DFT results

According to r2SCAN, a (100) slab of PdAuAgIn (I$\bar{4}$m2, No. 119) (10.4 Å slab) (remark: doubtful) has a DOS within ~0.2 eV of E$_F$ of 0.360 states/eV per atom.

At the HSE06 level, the neutral Sn vacancy (VSn) in Al$_2$SnO$_5$ (Cmcm, No. 63) (48-atom host supercell, chemical potentials taken from the elemental phases) shows a formation energy of 11.28 eV.

According to r2SCAN, a rubidium-for-potassium substitution in Ag₂K₂GeSe₄ (Fddd, no. 70) (1 out of 8) (remark: doubtful) has a lattice parameter c of 22.03 Å.

According to r2SCAN, ScPdAu$_4$ (C2/m, No. 12) has a min. internuclear distance of 2.822 Å.

According to HSE06, a (110) slab of Mg$_2$TaN$_3$ (C2/c, No. 15) (9.9 Å slab) has a CBM depth below vacuum of 1.95 eV.

At the PET-MAD-S 1.6 (machine-learned potential) level, Pb$_2$Sn$_2$SeTe$_3$ (C2/m, No. 12) shows a V/N of 32.5 Å³/atom.

According to HISS, a freestanding sheet of HgPtCl$_6$ (C2/m, No. 12) (3-layer) has a CBM depth below vacuum of 5.14 eV.

At the r2SCAN+D3(BJ) level, K$_5$LiSb$_2$ (R$\bar{3}$m, No. 166) shows a formation energy per atom of -0.58 eV/atom.

At the SOGGA11 level, Nb at the Sc position (NbSc) in Cu3Au-type ScIr$_3$ (site fraction 1/8) (remark: doubtful: it includes the strain energy of another functional's geometry) shows a substitution energy E$_{sub}$ of -0.45 eV.

At the r2SCAN level, Y$_2$SnC (R$\bar{3}$m, No. 166) shows an a-axis length of 3.635 Å and a lattice parameter c of 23.57 Å.

According to PBEsol, ilmenite-type ZnGeO$_3$ has an average electron effective mass of 0.23 m_0.

According to r2SCAN, Fe$_2$Co$_3$Ga (C2/m, No. 12) has a magnetic moment of 1.80 μB per atom.

According to r2SCAN+rVV10, a (110) slab of Ti$_2$Nb$_2$CN$_3$ (P4mm, No. 99) (4.3 Å slab) has a work function φ of 3.06 eV.

At the PBEsol level, a (110) film of Y3Pt2Ni (about 12 Å thick ({110} on the underlying cubic axes), with Ir for the outermost Pt) shows a DOS within ~0.2 eV of E$_F$ of 0.670 states/eV per atom.

At the PET-OMAD-S (machine-learned potential) level, WMo$_3$Ru$_4$ (P$\bar{6}$m2, No. 187) shows a bulk elastic modulus of 310 GPa.

According to PBEsol, the neutral Sb vacancy (VSb) in Ga$_4$P$_3$Sb (I$\bar{4}$2m, No. 121) (32 atoms per supercell) has a maximum local spin moment of 0.058 Bohr magnetons.